Simulation summary

| crystal | symmetry | system | method | computed bandgap [eV] | expt. |
|---|---|---|---|---|---|
| cubic Li3Bi | Fm-3m | - | GW (G0W0 from PBEsol) | 0.82 | band gap = 0.7 eV (thermal gap) |
| ε-TiH2 | I4/mmm, #139 | at 3 GPa | r2SCAN+rVV10 | 0.00 | TiH2 (phase not stated) at ambient pressure: band gap = 0 eV (a metal, no gap) |
| tetragonal InGa2AlAs4 | I-42m, #121 | - | HSE06@PBE | 1.23 | - |
| cubic CdSe | F-43m, #216 | - | DFT-PBE | 0.47 | band gap = 1.7 eV (zincblende, 300 K) |
| L11 PtCu | R-3m | at 20 GPa | DFT-PBE | 0.00 | - |
| tetragonal InBN2 | P-4m2, #115 | - | PBE0 | 2.76 | - |
| rhombohedral ordered Sc0.5Ga0.5N | R-3m, #166 | +1% biaxial strain in the (0001) plane, other dimensions held | RPBE | 1.51 | - |
| Pt | Fm-3m | at 20 GPa | DFT (r2SCAN) | 0.00 | Pt (Fm-3m) at ambient pressure: band gap = 0 eV (a metal, no gap) |